DFT results

With rev-vdW-DF2, we obtain for the band of the rock of CH3 bonded to N (mixed with the antisymmetric deformation of CH3 bonded to N; the highest in wavenumber of 3 such; one mode per cell) at the reacting site before the step O-H* + (O)2Hf(C5H5)(NMe2)* → (O)3Hf(C5H5)* + HNMe2 (earlier: HfCp(NMe2)3 binds at O-H and loses NMe2 as HNMe2, then the grafted group loses NMe2 as HNMe2 to another O-H) on amorphous SiO$_2$ surface carrying 4.1 × 10¹⁴ OH/cm² (lateral cell size 1.5 nm²) (remark: such values missed their lab check in r2SCAN+rVV10; one small patch, and a learned potential made the glass) a harmonic frequency of 1239 1/cm.